First-principles data

Calculations on the band of the O-H stretch of OH bonded to Si (one mode per cell) at the reacting site before the step O-SiMe3* + MgCp2 → O-Mg(C5H5)* + Si(C5H5)Me3 (earlier: SiMe3(NMe2) binds at O-H and loses NMe2 as HNMe2) on OH-terminated α-cristobalite SiO$_{2}$(101) with 4.9 single Si-OH groups per nm² (1.6 nm² cell) with rev-vdW-DF2 (remark: not checked against measurements) yield an IR intensity per cell with the field normal to the surface of 29 km/mol.